Simulation summary

1. α-cristobalite SiO2(101) with 2.4 OSiMe3 and 2.4 OH per nm², surface C atom (bonded to 3 H, and to Si of the adsorbate; 0.8 Å below the adsorbate-free surface's top heavy atom) beside reacted SiF4 (split into CH3F3Si (with CH3 from the slab, with no bond to the surface) and F (on Si)), coverage 0.61 per nm²: r2SCAN+rVV10 (remark: one of several forms of this termination; other products may be lower) internuclear distance of the carbon-hydrogen bond 1.09 Å, surface–adsorbate C–Si bond length 1.82 Å